First-principles data

Within r²SCAN+rVV10, MgNi3 (No. 221) is found to have an average volume per atom of 11.6 Å³ per atom.

SbSi2Te4 (C2/m) was studied in r²SCAN+rVV10, where its average volume per atom equals 28.8 Å³ per atom.